DFT results

DFT (r2SCAN) gives CaGe4O9 (P321) a density ρ of 4.60 g/cm^3, an energy above the convex hull of competing phases of 54 meV/atom and a cohesion energy of 5.11 eV per atom. When CaGe4O9 (hexagonal) is measured, the density is 4.61 g/cm³.